Within r²SCAN, hexagonal BaNiAs (P-6m2) is found to have a lowest optical phonon frequency at Γ (imaginary shown as negative) of 96.23 cm-1.